Calculated properties

[r2SCAN+rVV10] wurtzite AlN with Y on 16.7% of the cation sites, with the dopants filling whole columns along c, stress-free, Al40Y8N48 cell: average Born effective charge of Al perpendicular to the c axis = 2.58 e, mean Z*33 of Al (3 ∥ c) = 2.62 e, average Born effective charge of Y perpendicular to the c axis = 3.30 e, mean Z*33 of Y (3 ∥ c) = 3.48 e, average Born effective charge of N perpendicular to the c axis = -2.70 e, mean Z*33 of N (3 ∥ c) = -2.77 e
[r2SCAN+rVV10] wurtzite Al0.75Sc0.25N with P on 2.08% of the anion sites, stress-free, one quasi-random Al36Sc12PN47 cell: average Born effective charge of Al perpendicular to the c axis = 2.62 e, mean Z*33 of Al (3 ∥ c) = 2.71 e, average Born effective charge of Sc perpendicular to the c axis = 2.97 e, mean Z*33 of Sc (3 ∥ c) = 3.37 e, average Born effective charge of N perpendicular to the c axis = -2.73 e, mean Z*33 of N (3 ∥ c) = -2.88 e
[r2SCAN+rVV10] tetragonal (P42/nmc) Hf0.5Zr0.5O2 with Al on 12.5% of the cation sites and compensating vacancies on 3.12% of the O sites, clamped to the polar phase's (111) plane at 0% biaxial strain, in its own lowest orientation, one quasi-random Hf14Zr14Al4O62 cell (remark: the tetragonal cell is distorted, and is tetragonal only on average): average Born effective charge of Al = 3.17 e, average Born effective charge of Hf = 5.15 e, average Born effective charge of Zr = 5.25 e, average Born effective charge of O = -2.55 e
[r2SCAN+rVV10] wurtzite Al0.67Sc0.33N with Y on 2.08% of the cation sites, stress-free, one quasi-random Al31Sc16YN48 cell: average Born effective charge of Al perpendicular to the c axis = 2.64 e, mean Z*33 of Al (3 ∥ c) = 2.76 e, average Born effective charge of Sc perpendicular to the c axis = 3.00 e, mean Z*33 of Sc (3 ∥ c) = 3.26 e, average Born effective charge of Y perpendicular to the c axis = 3.17 e, mean Z*33 of Y (3 ∥ c) = 3.13 e
[r2SCAN+rVV10] monoclinic (P21/c) ZrO2 with Al on 12.5% of the cation sites, Ge on 6.25% of the cation sites and compensating vacancies on 3.12% of the O sites, stress-free, one quasi-random Zr26Al4Ge2O62 cell: average Born effective charge of Al = 3.30 e, average Born effective charge of Zr = 5.18 e, average Born effective charge of Ge = 4.12 e, average Born effective charge of O = -2.52 e
[r2SCAN+rVV10] wurtzite-type AlN with lutetium substituted on 8.33% of the cation sites, no applied stress, one SQS realization with cell contents Al44Lu4N48: average Born effective charge of Al perpendicular to the c axis = 2.56 e, mean Z*33 of Al (3 ∥ c) = 2.71 e, average Born effective charge of Lu perpendicular to the c axis = 2.82 e, mean Z*33 of Lu (3 ∥ c) = 3.09 e, average Born effective charge of N perpendicular to the c axis = -2.58 e, mean Z*33 of N (3 ∥ c) = -2.74 e
[r2SCAN+rVV10] wurtzite AlN with Zn on 8.33% of the cation sites and Ti on 8.33% of the cation sites, (0001) film at -3% biaxial strain, one quasi-random Al40Zn4Ti4N48 cell: average Born effective charge of Al perpendicular to the c axis = 2.59 e, mean Z*33 of Al (3 ∥ c) = 2.72 e, average Born effective charge of Zn perpendicular to the c axis = 1.68 e, mean Z*33 of Zn (3 ∥ c) = 2.02 e, average Born effective charge of Ti perpendicular to the c axis = 3.43 e, mean Z*33 of Ti (3 ∥ c) = 3.97 e
[r2SCAN+rVV10] wz-AlN:Ca,Si with 8.33% Ca and 8.33% Si as percentages of all cation sites, (0001)-oriented film at +3% biaxial strain, single Al40Ca4Si4N48 special quasirandom structure: average Born effective charge of Al perpendicular to the c axis = 2.57 e, mean Z*33 of Al (3 ∥ c) = 2.73 e, average Born effective charge of Ca perpendicular to the c axis = 2.11 e, mean Z*33 of Ca (3 ∥ c) = 2.24 e, average Born effective charge of Si perpendicular to the c axis = 3.11 e, mean Z*33 of Si (3 ∥ c) = 3.32 e
[r2SCAN+rVV10] wurtzite-type AlN with lutetium substituted on 33.3% of the cation sites, (0001)-oriented film at -1% biaxial strain, single Al32Lu16N48 special quasirandom structure: average Born effective charge of Al perpendicular to the c axis = 2.62 e, mean Z*33 of Al (3 ∥ c) = 2.74 e, average Born effective charge of Lu perpendicular to the c axis = 2.86 e, mean Z*33 of Lu (3 ∥ c) = 3.09 e, average Born effective charge of N perpendicular to the c axis = -2.70 e, mean Z*33 of N (3 ∥ c) = -2.85 e
[r2SCAN+rVV10] B4-type AlN with 8.33% of its cation sites occupied by La, columnar dopant ordering along the c axis, unstrained Al44La4N48 supercell: average Born effective charge of Al perpendicular to the c axis = 2.57 e, mean Z*33 of Al (3 ∥ c) = 2.64 e, average Born effective charge of La perpendicular to the c axis = 3.88 e, mean Z*33 of La (3 ∥ c) = 4.21 e, average Born effective charge of N perpendicular to the c axis = -2.68 e, mean Z*33 of N (3 ∥ c) = -2.77 e
[r2SCAN+rVV10] polar orthorhombic HfO2 (space group 29) with cation-site Al at 12.5% and compensating O vacancies on 3.12% of the O sublattice, (001)-oriented film at 0% biaxial strain, single Hf28Al4O62 special quasirandom structure (remark: a more distorted form of the stress-free polar phase is lower): average Born effective charge of Al = 3.28 e, average Born effective charge of Hf = 5.10 e, average Born effective charge of O = -2.52 e
[r2SCAN+rVV10] wurtzite AlN with B on 4.17% of the cation sites, (0001) film at +2% biaxial strain, one quasi-random Al46B2N48 cell: average Born effective charge of Al perpendicular to the c axis = 2.54 e, mean Z*33 of Al (3 ∥ c) = 2.72 e, average Born effective charge of B perpendicular to the c axis = 2.44 e, mean Z*33 of B (3 ∥ c) = 2.29 e, average Born effective charge of N perpendicular to the c axis = -2.53 e, mean Z*33 of N (3 ∥ c) = -2.70 e